First-principles data

CuTe2Se2 (space group P-1, #2), Se_{Te}⁰, 30-site supercell, all Δμ = 0 relative to the elemental phases by PET-OMAD-S (machine-learned potential) -> formation energy 0.09 eV
Zr2Cu2GeSiP2 (space group P-4m2, #115), Zr_{i}⁰, 32-site supercell, all Δμ = 0 relative to the elemental phases by PET-OMAD-S (machine-learned potential) -> formation energy 4.66 eV
SnB2TiO6 (space group R-3, #148), V_{O}⁰, 40-site supercell, all Δμ = 0 relative to the elemental phases by DFT-PBEsol -> formation energy 5.69 eV
Y5NiPb3 (space group P6_3/mcm, #193), V_{Ni}⁰, 36-site supercell, all Δμ = 0 relative to the elemental phases by BLYP (remark: doubtful: it includes the strain energy of another functional's geometry) -> formation energy 0.43 eV
Ta2W2S3Se5 (space group P3m1, #156), V_{W}⁰ (site 2 of 2), 48-site supercell, all Δμ = 0 relative to the elemental phases by PET-OMat-S (machine-learned potential) (remark: doubtful: it includes the strain energy of another functional's geometry) -> formation energy 4.80 eV
Sn4S4Se3Te (space group Pm), neutral S vacancy (site 4 of 4), 24-atom cell, from the pure elements by DFT-r2SCAN (remark: doubtful: it includes the strain energy of another functional's geometry) -> formation energy 1.69 eV
Rb2TeO2F4 (space group I4/m), neutral F vacancy, 36-atom cell, from the pure elements by SevenNet-0 (machine-learned potential) -> formation energy 3.47 eV
Ta2Ru (space group Cmcm, #63), V_{Ta}⁰ (next to 6 Ru and 8 Ta), in the ruthenium-rich limit, using a cell of 36 atoms by DFT-r2SCAN -> formation energy 1.56 eV
InSbSSe2, neutral Se-on-In antisite in a sheet, 35-atom cell, from the pure elements by SevenNet-l3i5 (machine-learned potential) -> formation energy 1.36 eV
Sn2SSe3 (space group P3m1, #156), V_{S}⁰ (site 1 of 2), 36-site supercell, all Δμ = 0 relative to the elemental phases by PET-OMAD-S+D3(BJ) (machine-learned potential) (remark: doubtful: it relaxed to a cell whose proportions differ from the given one's by over 8%) -> formation energy 1.68 eV
In3N2P (space group P3m1, #156), V_{N}⁰ (site 2 of 4), 36-site supercell, all Δμ = 0 relative to the elemental phases by DFT-r2SCAN -> formation energy 1.17 eV
Mg4As3 (space group I-43d), neutral Mg interstitial, 56-atom cell, Mg-rich by DFT-PBEsol -> formation energy 0.55 eV
FeNi3B2 (space group C2, #5), V_{B}⁰ (next to 2 B, 4 Fe and 4 Ni), 36-site supercell, all Δμ = 0 relative to the elemental phases by MACE-MPA-0 (machine-learned potential) -> formation energy 1.16 eV
Ga4NPAs2 (space group Amm2), neutral Ga vacancy (next to 2 N), 32-atom cell, from the pure elements by DFT-r2SCAN -> formation energy 2.19 eV
Ag2NiCr2Se6 (space group C2/m, #12), Ni_{Cr}⁰, 33-site supercell, all Δμ = 0 relative to the elemental phases by DFT-r2SCAN -> formation energy 1.34 eV
Ti2SnN (space group P6_3/mmc, #194), V_{N}⁰, 32-site supercell, all Δμ = 0 relative to the elemental phases by SCAN+rVV10 (remark: doubtful: it includes the strain energy of another functional's geometry) -> formation energy 4.20 eV
La3ScO (space group Pm-3m, #221), H_{i}⁰, 35-site supercell, all Δμ = 0 relative to the elemental phases by DFT-HSE06 (remark: doubtful: it includes the strain energy of another functional's geometry) -> formation energy -0.71 eV
Mg6ZnGa (space group C2/m), neutral C interstitial, 32-atom cell, from the pure elements by DFT-r2SCAN -> formation energy 0.53 eV
Al2Se5 (space group C2/m, #12), V_{Al}⁰, in the selenium-rich limit, using a cell of 42 atoms by r2SCAN+D3(BJ) (remark: doubtful: the cell's symmetry or starting geometry may have kept it from a lower structure) -> formation energy 2.06 eV
tricalcium uranate (space group R-3, #148), V_{U}⁰ (site 1 of 2), 40-site supercell, all Δμ = 0 relative to the elemental phases by MACE-MPA-0 (machine-learned potential) -> formation energy 20.62 eV
SrZn2Al6 (space group P4/mmm, #123), V_{Zn}⁰, 36-site supercell, all Δμ = 0 relative to the elemental phases by rev-vdW-DF2 (remark: doubtful: it includes the strain energy of another functional's geometry) -> formation energy 0.74 eV
HfZr3N4 (space group P-6m2), neutral Hf-on-Zr antisite (site 2 of 2), 32-atom cell, from the pure elements by DFT-r2SCAN -> formation energy 0.06 eV
AuTeSe (space group P2/c), neutral Au vacancy (4-fold site), 24-atom cell, from the pure elements by DFT-HSE06 (remark: doubtful: it includes the strain energy of another functional's geometry) -> formation energy 1.29 eV
BaAu2O2 (space group I4_1/amd, #141), V_{O}⁰, 30-site supercell, all Δμ = 0 relative to the elemental phases by DFT-r2SCAN -> formation energy 2.34 eV
La2RuIrP2O2 (space group P-4m2, #115), Ru_{Ir}⁰, 32-site supercell, all Δμ = 0 relative to the elemental phases by r2SCAN+rVV10 -> formation energy -0.19 eV
Gd2CuS2Te2O14 (space group P-1, #2), V_{O}⁰ (site 1 of 7), 42-site supercell, all Δμ = 0 relative to the elemental phases by DFT-HSE06 (remark: doubtful: it includes the strain energy of another functional's geometry) -> formation energy 2.53 eV
Sc3Pd12Sn (space group P4/mmm, #123), V_{Pd}⁰ (site 5 of 5), 32-site supercell, all Δμ = 0 relative to the elemental phases by DFT-PBEsol -> formation energy 1.55 eV
LaAu2Ge2 (space group P4/nmm, #129), V_{Au}⁰ (4-fold site), 30-site supercell, all Δμ = 0 relative to the elemental phases by DFT-r2SCAN -> formation energy 1.01 eV
Zr2Mo2C3 (space group R3m, #160), Zr_{i}⁰, 28-site supercell, all Δμ = 0 relative to the elemental phases by PET-MAD-S 1.6 (machine-learned potential) -> formation energy 4.60 eV
Sr2Pt3PdAl4 (space group P-4m2, #115), V_{Al}⁰ (site 1 of 3), 30-site supercell, all Δμ = 0 relative to the elemental phases by DFT (LDA) (remark: doubtful: it includes the strain energy of another functional's geometry) -> formation energy 2.48 eV
YSc3In2N6 (space group P2/m, #10), Sc_{In}⁰, 24-site supercell, all Δμ = 0 relative to the elemental phases by SevenNet-0 (machine-learned potential) -> formation energy -4.37 eV
Sb4Se3 (space group R-3m, #166), V_{Sb}⁰ (3-fold site), in the antimony-rich limit, using a cell of 28 atoms by PET-OMat-S+D3(BJ) (machine-learned potential) -> formation energy 1.37 eV